DFT results

Crystal & Space group & System & Method & Result \\
\hline
GdCuOSe & P4/nmm & +0.75% uniaxial strain along [100] & DFT-PBEsol & largest on-site spin moment 6.830 μ_B; strain-induced change in total energy 0.416 meV per atom; uniaxial stress (+ tensile, − compressive) 1.103 GPa \\
Ca2Zn2SiGa & P-6m2 & - & hybrid DFT (HSE06) & average volume per atom 22.0 Å3/atom \\
beryllium magnesium selenide BeMgSe2 & P-4m2, no. 115 & - & r2SCAN50 & calculated bandgap energy 6.16 eV \\
InLuKCsCl6 & R3, no. 146 & - & optB88-vdW & electron effective mass 0.96 m_e \\